DFT results

At the HSE06 on r2SCAN geometries level, the recoil ejection of Br from the surface of H-passivated Si(111) (one H per top-layer Si) after substitution of Br for H at 7.8 nm⁻² (outward normal impulse on an outermost bromine atom bound to 1 surface silicon atom, 1.15 nm² simulation cell at 0 K) (remark: the same calculation in r2SCAN missed its lab check on differences between elements' cohesive energies) shows an unrelaxed removal energy of neutral Br (all atoms fixed) of 3.33 eV.
According to r2SCAN, the recoil ejection of O from the surface of α-quartz SiO2(0001) with 9.7 geminal silanols per nm² (kick along the outward normal to the O atom, which has 2 O-Si bonds to the surface and lies 1.51 Å below the highest atom, 1.44 nm² cell at 0 K) (remark: not checked against measurements) has an unrelaxed removal energy of neutral O (all atoms fixed) of 9.58 eV.